DFT results

* ZnAlSbTe (R3m), (11-20) surface: r²SCAN+rVV10 specific surface energy 0.6 J/m²
* Bi15SbO24 (P1): r²SCANh calculated electronic band gap Eg with SOC included 3.12 eV, calculated density 8.35 g/cm^3, ΔE vs. competing phases 9 meV/atom
* (0001) rhombohedral InSb2Se4 surface (R-3m, no. 166): r²SCAN+rVV10 work function 4.8 eV
* trigonal Tl2PbS2 (P-3m1, no. 164): HSE06 with spin-orbit coupling HSE06 band gap reduction due to spin-orbit coupling 0.17 eV
* SrZnAsF (P4/nmm): HSE06 with spin-orbit coupling where it matters, at 300 K density of states effective mass of holes calculated with the HSE06 hybrid functional 1.10 m_e
* FeAsS (P21/c): r2SCAN meta-GGA calculated density 6.34 g/cm^3, ΔE vs. competing phases 4 meV/atom, energy of cohesion 3.85 eV atom⁻¹; vs expt.: density = 6.163 g/cm³ (arsenopyrite, 298 K)
* (111) tetragonal PbGe3 surface (P-4m2, no. 115): r²SCAN+rVV10 specific surface energy 0.8 J/m²
* tetragonal AgCuCdSiTe4 (I-4, no. 82): r²SCAN+rVV10 elastic shear modulus 19 GPa, E-modulus 50 GPa
* tetragonal KYCu2O4 (P4/mmm, no. 123): r2SCAN meta-GGA net spin moment 0.0 μB per atom
* orthorhombic YbAu3 (Pmmn, no. 59): r²SCAN+rVV10 ΔEf -0.7 eV atom⁻¹
* trigonal Ge2Te3 (P-31m, no. 162), neutral Te vacancy defect (Vac_{Te}), Te-rich: r²SCAN+D4 formation enthalpy 0.9 eV
* monoclinic Be15RuO16 (Cm, no. 8): r2SCAN meta-GGA average volume per atom 7 Å3/atom
* tetragonal Cu3AsTe4 (I-42m, no. 121), neutral Cu vacancy defect (Vac_{Cu}), Cu-rich: r²SCAN+rVV10 formation enthalpy 0.3 eV
* monoclinic Pt2Ge5 (C2/c, no. 15): r2SCAN meta-GGA average volume per atom 18 Å3/atom
* orthorhombic ZrFe10Si2 (Immm, no. 71): r2SCAN meta-GGA calculated density 7.24 g/cm^3, ΔE vs. competing phases 36 meV/atom, energy of cohesion 4.95 eV atom⁻¹, N(EF) 0.54 per eV per atom
* tetragonal ZrAsS (P4/nmm, no. 129): r²SCAN+rVV10 ΔEf -1.3 eV atom⁻¹
* (011) orthorhombic CuSO4 surface (Pnma, no. 62): r2SCAN meta-GGA ionisation energy 7.6 eV
* orthorhombic Lu2PdO4 (Cmce, no. 64), neutral O vacancy defect (Vac_{O}), O-rich: r2SCAN meta-GGA formation enthalpy 2.9 eV
* (20-21) hexagonal Mn3Pt surface (P6_3/mmc, no. 194): r2SCAN meta-GGA specific surface energy 1.6 J/m²
* tetragonal Cu2BeSiTe4 (I-42m, no. 121): HSE06 hybrid DFT calculated smallest valence-to-conduction band separation at the same k-point 1.10 eV, calculated electronic band gap Eg with SOC included 0.65 eV, calculated density 5.56 g/cm^3, ΔE vs. competing phases 19 meV/atom
* tetragonal AgHg2GaTe4 (I-42m, no. 121): HSE06+D3 average volume per atom 31 Å3/atom
* Ti2Sn3 (Cmce), (110) surface: r2SCAN meta-GGA specific surface energy 1.1 J/m²
* cubic MgZr3Zn4 (Im-3m, no. 229): r2SCAN meta-GGA ΔEf -0.2 eV atom⁻¹
* orthorhombic La2SnSb (Cmcm, no. 63): r²SCAN+rVV10 ΔEf -1.2 eV atom⁻¹
* cubic In4GeSe4 (Pa-3, no. 205), H in an interstitial position (H_{i}): the study of a defect (r²SCAN, against HSE06's band edges) energy of formation of the defect with the Fermi energy at the gap centre, in the growth limit that favours it 0.94 eV
* monoclinic BaBe(PO4)F (Cc, no. 9): r²SCAN+rVV10 net spin moment 0.0 μB per atom
* orthorhombic GaVO4 (Cmcm, no. 63): r²SCAN+U+rVV10 average volume per atom 11 Å3/atom
* triclinic Lu7Y8MnO16(O2)8 (P1, no. 1): HSE06 hybrid DFT calculated bandgap energy 3.1 eV
* Ba3SrTi4O12 (I4mm): r2SCAN meta-GGA net spin moment 0.0 μB per atom
* PrHgTl (P63/mmc): r2SCAN meta-GGA (remark: 4f levels left out) calculated bandgap energy 0.0 eV
* MnGeO3 ilmenite, ion: Cu, by: interstitial, directions: 1: a search for hops corrected in HSE06 (with a learned potential, which alone relaxed some or all structures) HSE06 migration barrier of interstitial Cu along the lowest-energy path 0.886 eV
* orthorhombic Ag3AsS4 (Pmn2_1, no. 31): r2SCAN meta-GGA optical dielectric constant calculated with r2SCAN 7.45